| Compound | Space group | Case | Theory | Remark | Result |
|---|---|---|---|---|---|
| zinc-blende ZnSe | F-43m | vacancy of Zn, net spin 1 μB at charge -1 and 0 μB at charge -2 | HISS | such values missed their lab check | effective mode energy in charge state -1, one-dimensional -1/-2 configuration coordinate 12 meV; reorganization energy in charge state -2, from the optimized geometry of charge state -1 0.48 eV; electron–phonon coupling strength (Huang–Rhys factor) in charge state -2, from the geometry of charge state -1 33; effective mode energy in charge state -2, one-dimensional -1/-2 configuration coordinate 14 meV; emission bandwidth at 0 K for electron capture by a center of charge -1 0.21 eV |
| cubic Y2O3 | - | Co at the Y position (Co_Y), on the Y site with 6 O neighbours at a mean 2.28 Å, net spin 5 μB at charge +3 and 6 μB at charge +2 | DFT-r2SCAN | the same atoms are lower as another defect; may be a broken-symmetry spin state; the spin is unsure; one charge would lose its carrier to a band; such values missed their lab check | effective mode energy in charge state +3, one-dimensional +3/+2 configuration coordinate 25 meV; reorganization energy in charge state +2, from the optimized geometry of charge state +3 0.81 eV; electron–phonon coupling strength (Huang–Rhys factor) in charge state +2, from the geometry of charge state +3 22; effective mode energy in charge state +2, one-dimensional +3/+2 configuration coordinate 28 meV; emission bandwidth at 0 K for electron capture by a center of charge +3 0.40 eV |
| theta-Al2O3 | C2/m | Mg on Al's site, on the Al site with 6 O neighbours at a mean 1.93 Å, net spin 1 μB at charge 0 and 0 μB at charge -1 | DD-r2SCAN | such values missed their lab check | effective mode energy in charge state 0, one-dimensional 0/-1 configuration coordinate 56 meV; reorganization energy in charge state -1, from the optimized geometry of charge state 0 1.63 eV; electron–phonon coupling strength (Huang–Rhys factor) in charge state -1, from the geometry of charge state 0 23; effective mode energy in charge state -1, one-dimensional 0/-1 configuration coordinate 63 meV; emission bandwidth at 0 K for electron capture by a center of charge 0 0.79 eV |
| zircon-type ZrSiO4 | - | La at the Zr position (La_Zr), net spin 2 μB at charge +1 and 1 μB at charge 0 | DD-r2SCAN | such values missed their lab check | effective mode energy in charge state +1, one-dimensional +1/0 configuration coordinate 38 meV; reorganization energy in charge state 0, from the optimized geometry of charge state +1 1.40 eV; electron–phonon coupling strength (Huang–Rhys factor) in charge state 0, from the geometry of charge state +1 28; effective mode energy in charge state 0, one-dimensional +1/0 configuration coordinate 44 meV; emission bandwidth at 0 K for electron capture by a center of charge +1 0.65 eV |
| hexagonal La2O3 | P-3m1 | Fe on La's site, net spin 6 μB at charge +3 and 7 μB at charge +2, in a metastable form at charge +3 | DFT-HSE06 | the same atoms are lower as another defect; may be a broken-symmetry spin state; such values missed their lab check | effective mode energy in charge state +3, one-dimensional +3/+2 configuration coordinate 22 meV; reorganization energy in charge state +2, from the optimized geometry of charge state +3 1.09 eV; electron–phonon coupling strength (Huang–Rhys factor) in charge state +2, from the geometry of charge state +3 37; effective mode energy in charge state +2, one-dimensional +3/+2 configuration coordinate 25 meV; emission bandwidth at 0 K for electron capture by a center of charge +3 0.46 eV |
| HfZrO4 | Pc | Sr at the Hf position (Sr_Hf), net spin 1 μB at charge +1 and 0 μB at charge 0 | DD-r2SCAN | the same atoms are lower as another defect; such values missed their lab check | effective mode energy in charge state +1, one-dimensional +1/0 configuration coordinate 33 meV; reorganization energy in charge state 0, from the optimized geometry of charge state +1 1.47 eV; electron–phonon coupling strength (Huang–Rhys factor) in charge state 0, from the geometry of charge state +1 38; effective mode energy in charge state 0, one-dimensional +1/0 configuration coordinate 34 meV; emission bandwidth at 0 K for electron capture by a center of charge +1 0.60 eV |
| ZnO | - | S at the O position (S_O), net spin 0 μB at charge +2 and 1 μB at charge +1 | DD-r2SCAN | one charge is never the lowest (negative U); one vibration describes it poorly; such values missed their lab check | effective mode energy in charge state +2, one-dimensional +2/+1 configuration coordinate 52 meV; effective mode energy in charge state +1, one-dimensional +2/+1 configuration coordinate 32 meV |
| HfSiO4 | I41/amd | Mn on Hf's site, net spin 4 μB at charge +1 and 3 μB at charge 0 | DFT-r2SCAN | the spin is unsure; such values missed their lab check | effective mode energy in charge state +1, one-dimensional +1/0 configuration coordinate 27 meV; reorganization energy in charge state 0, from the optimized geometry of charge state +1 0.66 eV; electron–phonon coupling strength (Huang–Rhys factor) in charge state 0, from the geometry of charge state +1 14; effective mode energy in charge state 0, one-dimensional +1/0 configuration coordinate 33 meV; emission bandwidth at 0 K for electron capture by a center of charge +1 0.49 eV |
| beta-Si3N4 | P63/m | Hf on Si's site next to Mg on Si's site, net spin 1 μB at charge +1 and 0 μB at charge 0, in a metastable form at charge 0 | DFT-HSE06 | such values missed their lab check | effective mode energy in charge state +1, one-dimensional +1/0 configuration coordinate 52 meV; reorganization energy in charge state 0, from the optimized geometry of charge state +1 0.86 eV; electron–phonon coupling strength (Huang–Rhys factor) in charge state 0, from the geometry of charge state +1 12; effective mode energy in charge state 0, one-dimensional +1/0 configuration coordinate 64 meV; emission bandwidth at 0 K for electron capture by a center of charge +1 0.63 eV |
| ZnTe | - | Te vacancy defect (Vac_Te), net spin 1 μB at charge +1 and 0 μB at charge 0 | HISS | one charge is never the lowest (negative U); one vibration describes it poorly; such values missed their lab check | effective mode energy in charge state +1, one-dimensional +1/0 configuration coordinate 8 meV; electron–phonon coupling strength (Huang–Rhys factor) in charge state 0, from the geometry of charge state +1 67; effective mode energy in charge state 0, one-dimensional +1/0 configuration coordinate 20 meV; emission bandwidth at 0 K for electron capture by a center of charge +1 0.12 eV |